[GGA-PBEsol] monoclinic GaAlS2Se [Cm, monoclinic], uniaxial strain ε = +2.4% along [010]: volume per atom = 22.7 Å³/atom
[r²SCAN] hexagonal W5MoN6 [P-62m, hexagonal]: volume per atom = 10.2 Å³/atom
[rVV10] monoclinic Hg2Te2Se3S [Cm, monoclinic]: volume per atom = 28.1 Å³/atom
[r²SCAN] cubic Cs2RbWBr6 [Fm-3m, cubic]: volume per atom = 38.2 Å³/atom